Simulation summary

gas-phase dissociative electron attachment e⁻ + SnMe2Et → SnMeEt⁻ + CH3 / r2SCAN-D4//ωB97X-D3(BJ) (remark: not checked against measurements) / thermochemical threshold energy at 0 K 0.70 eV
gas-phase EI fragmentation SiH2(CO) + e⁻ → [SiH(CO)]⁺ + H + 2e⁻ / B2GP-PLYP-D3(BJ)//ωB97X-D3(BJ) (remark: not checked against measurements) / thermochemical threshold energy at 0 K 10.94 eV
reaction ZrCl2(OH)(g) + e⁻ → ZrCl2(g) + OH⁺(g) + 2e⁻ / r2SCAN-D4//ωB97X-D3(BJ) (remark: not checked against measurements) / thermochemical threshold energy at 0 K 18.58 eV
gas-phase dissociative electron attachment e⁻ + Ti(NHMe)(OMe)3 → Ti(OMe)3 + NHMe⁻ / PBE0-D3(BJ)//ωB97X-D3(BJ) (remark: not checked against measurements) / thermochemical threshold energy at 0 K 2.79 eV
gas-phase dissociative electron attachment e⁻ + GaH(OMe) → GaH⁻ + OCH3 / CCSD(T)//ωB97X-D3(BJ) (remark: not checked against measurements) / thermochemical threshold energy at 0 K 2.25 eV
reaction SiCl3(SH)(g) + e⁻ → SiCl3(g) + SH⁺(g) + 2e⁻ / B2GP-PLYP-D3(BJ)//ωB97X-D3(BJ) (remark: not checked against measurements) / thermochemical threshold energy at 0 K 14.03 eV
the gas-phase dissociative electron attachment e⁻ + RuCl2(CO)2 → RuCl2(CO)⁻ + CO / PBE0-D3(BJ)//ωB97X-D3(BJ) (remark: not checked against measurements) / thermochemical threshold energy at 0 K -1.38 eV
the gas-phase ion-pair formation e⁻ + Ru(NH2) → Ru⁺ + NH2⁻ + e⁻ / B2GP-PLYP-D3(BJ)//ωB97X-D3(BJ) (remark: not checked against measurements; an atom's spin-orbit lowering may be too small) / thermochemical threshold energy at 0 K 9.15 eV
the gas-phase ion-pair formation e⁻ + Rh(CO) → Rh⁻ + CO⁺ + e⁻ / CCSD(T)//ωB97X-D3(BJ) (remark: not checked against measurements; an atom's spin-orbit lowering may be too small) / thermochemical threshold energy at 0 K 15.00 eV
gas-phase dissociative electron attachment e⁻ + GeMeBr → GeMe⁻ + Br / r2SCAN-D4//ωB97X-D3(BJ) (remark: not checked against measurements) / thermochemical threshold energy at 0 K 2.68 eV
the gas-phase dissociative electron attachment e⁻ + MgH(NMe2) → Mg(NMe2)⁻ + H / ωB97M-V//ωB97X-D3(BJ) (remark: not checked against measurements) / thermochemical threshold energy at 0 K 1.85 eV
reaction Mo(CO)(PF3)(g) + e⁻ → Mo(PF3)(g) + CO⁺(g) + 2e⁻ / CCSD(T)//ωB97X-D3(BJ) (remark: not checked against measurements; some of this molecule's thresholds have a large triples correction; a ground state's spin is unsure) / thermochemical threshold energy at 0 K 15.83 eV